First-principles data

Task: estimate the PBEsol result for the (11-20) surface plane of CoVSi [P63mc] (5.8 Å thick film).
Answer: electronic DOS in a window of about ±0.2 eV centered on the Fermi energy 1.314 states/eV per atom

Q: What does RS-DDH give for AlScN2 [Pmc21]?
A: The calculated largest spacing between adjacent energy levels near the Fermi level is 2.988 eV and the calculated electronic gap between occupied and empty levels is 2.988 eV.

Q: What does HSE06 give for the (110) surface plane of AgMgCl3 [P21/m] (13.1 Å thick film)?
A: The calculated lowest direct bandgap is 4.220 eV.

Task: estimate the TPSS result for Al3PAs2 [Imm2].
Answer: mean atomic volume 22.3 Å³/atom

Task: estimate the r2SCAN+SOC result for ZrIn2 [I41/amd].
Answer: electronic DOS in a window of about ±0.4 eV centered on the Fermi energy 0.368 states/eV per atom

Task: estimate the r2SCAN result for In3Ni3LuY2 [Amm2].
Answer: electronic DOS in a window of about ±0.4 eV centered on the Fermi energy 0.658 states/eV per atom and energy of mixing ΔE_mix (reference states: YNiIn and LuNiIn, both in space group P-62m) 1.560 meV/atom

Task: estimate the r2SCAN+SOC result for the (10-10) surface plane of CuPt3Sc3Ge2 [P-62m] (17.0 Å thick film) (remark: doubtful: it includes the strain energy of another functional's geometry).
Answer: γ_surf 1.82 J m⁻²

Task: estimate the r2SCAN result for a neutral vacant Rh site in RhRu5 [C2/m] (36 atoms/cell).
Answer: average nearest-neighbor outward relaxation at the defect site -0.027 Å and maximum change in position of a host atom 0.056 Å

Q: What does HSE06 give for the (0001) surface of Pt2AuTe3 [P-3m1] (15.3 Å film) (remark: doubtful: it includes the strain energy of another functional's geometry)?
A: The γ_surf is 0.17 J m⁻².

Task: estimate the r2SCAN+rVV10 result for the (001) surface plane of Ni4Rh [I4/mmm] (8.7 Å thick film).
Answer: electronic DOS in a window of about ±0.2 eV centered on the Fermi energy 1.285 states/eV per atom, spin polarization near the Fermi level -69.26 % and largest on-site spin moment 0.877 μB

Task: estimate the rev-vdW-DF2 result for WMoO4F4 [C2/m] (remark: doubtful).
Answer: orientationally averaged effective hole mass (harmonic average) 1.780 m_e

Task: estimate the r2SCAN result for VPtGa [Cmcm].
Answer: electronic DOS in a window of about ±0.4 eV centered on the Fermi energy 0.593 states/eV per atom and largest on-site spin moment 1.958 μB